Calculated properties

| Compound | Space group | System | Theory | Remark | Result |
|---|---|---|---|---|---|
| (11-20) TaNbC2 surface | P-6m2 | 9.2 Å film | PBE | doubtful: it includes the strain energy of another functional's geometry | specific surface energy 2.26 J m-2 |
| Y3Sc2InN6 | - | film with its surfaces parallel to the (010) planes, about 7 Å thick ({110} on the underlying tetragonal axes), with Al for the outermost Y | HSE06 | doubtful: the step to a band edge, which was taken from another method's bands, may not hold here | ionization potential 5.24 eV |
| (001) marcasite chromium diantimonide surface | - | 4.7 Å film | r2SCAN | not the ground state | magnetization M 1.14 μB per atom |
| (100) CoNiGeSi surface | P21 | 9.0 Å film | PBEsol | - | work function φ 4.63 eV |